Simulation summary

Within hybrid DFT (HSE06), O12STe3 in P-1, #2 is found to have a computed direct band gap of 2.15 eV.